DFT results

With r²SCAN, we obtain for a (001)-oriented surface of monoclinic Ag8 Al2 Ga1 in #11 a γ_surf of 0.96 J m⁻².
With the study of a defect (r²SCAN, along one configuration coordinate), we obtain for gallium-site copper in beta-gallium(III) selenide in #9 a defect luminescence FWHM at 300 K of 0.23 eV and a total Huang-Rhys (HR) factor of the defect centre of 6.0.
With HSE, we obtain for cubic O24 Pb8 Ti7 V1 in #221 a volumetric mass density of 8.38 g/cc and a formation energy with respect to competing phases of 55 meV per atom.
With r²SCAN, we obtain for orthorhombic O4 S3 Y4 in #38 a volumetric mass density of 4.60 g/cc, a formation energy with respect to competing phases of 28 meV per atom and a cohesive energy of 6.49 eV per atom.
With r²SCAN linear response, Monte Carlo, we obtain for monoclinic iron germanide (transition: Curie) a TC from linear-response Jij of 842 K. As measured, FeGe (cubic B20, P213) has a Curie temperature of 275.5 K.
Calculations on MgOsO4 in P21/c with r²SCAN yield a magnetization M of 0.00 μB/atom.
Calculations on tetragonal Rh2 Si1 in #140 with r²SCAN yield a bulk modulus B of 246 GPa.
With GGA-PBEsol, we obtain for hexagonal Mg1 Ni3 P4 Rh3 in #187 an average volume per atom of 12.6 Å³/atom.